Simulation summary

crystal	symmetry	case	functional	result
HfZr4NbN6	Cm	+3% (001) biaxial strain, out-of-plane dimension fixed	optB86b-vdW	computed electronic band gap 0.00 eV
Ag3Cu3Sn2	Pm	-	DFT (LDA)	a 4.936 Å; b lattice parameter 4.467 Å; length of lattice vector c 5.644 Å; mass density 10.03 g/cc; average nearest-neighbor distance 2.707 Å; interaxial angle β in the conventional cell 91.12 degrees